Computed values

Al₂CoCu₃Hf₂ [P3m1, no. 156], +1.6% [112̄0] uniaxial strain, lateral dimensions fixed
functional: r²SCAN
average nearest-neighbor distance ⟨dNN⟩: 2.511 Å
minimum distance from Cu to its nearest neighbors: 2.481 Å
longest center-to-vertex distance in the Cu coordination polyhedron: 2.794 Å

Ga2CrTeO8 [Cmmm], +2.4% biaxial strain in the (001) plane, other dimensions held
functional: r²SCAN
average nearest-neighbor distance ⟨dNN⟩: 1.937 Å
minimum distance from Ga to its nearest neighbors: 1.967 Å
longest center-to-vertex distance in the Ga coordination polyhedron: 2.082 Å